{"compound": "TS3 (aq.) of F⁻ etching of the Si-N bond in cluster Si(NH2)2(OH)-NHSiH3 modelling Si3N4", "system": "6 further explicit waters, etchant at 1 mol/L, associative path; at this point: Si-N breaks and H transfer", "method": "B3LYP-D4/C-PCM", "Si-N distance (bond to the leaving group) [Å]": 2.166, "magnitude of the imaginary frequency [cm-1]": 712}
{"compound": "fragmentation of surface-bound MoO2(HBr)(NH2)Br into surface-bound MoO2(NH2)Br and HBr on the (001) face of beta-Mo2N terminated by molybdenum and nitrogen", "method": "harmonic transition-state theory on optB88-vdW//rev-vdW-DF2", "remark": "the same calculation in rev-vdW-DF2 missed its lab check on barriers; the program warned about an electronic state; no saddle was found on the path", "log10 of the forward rate constant in s⁻¹ (200 °C)": 10.8, "log10 of the forward rate constant in s⁻¹ (300 °C)": 11.5, "log10 of the forward rate constant in s⁻¹ (400 °C)": 12.0, "log10 of the backward rate constant in s⁻¹ (300 °C, per site at unit coverages)": 10.0}
{"compound": "(CH3)3CNH2* → CH3C(CH2)(CH3)NH2* + H* on Rh(111) with 2.5 nm⁻² of preadsorbed N,N'-dimethylacetamidinate", "system": "1.57 nm² cell, Me-amd: N,N'-dimethylacetamidinate", "method": "optB88-vdW//rev-vdW-DF2", "remark": "the same calculation in rev-vdW-DF2 missed its lab check on clean surfaces' barriers; any barrier to entering the layer is left out", "energy of the transition state relative to the gas-phase reactant [eV]": -0.40}
{"compound": "TiAl", "space_group": "P4/mmm", "system": "free-standing 2.95 nm thick (110) film, indices of the four-atom cell, 21 atomic layers, both faces Al-terminated", "method": "RPBE on rescaled r2SCAN geometries", "remark": "functionals differ widely on its moments", "density of states at the Fermi level [states/(eV atom)]": 0.890}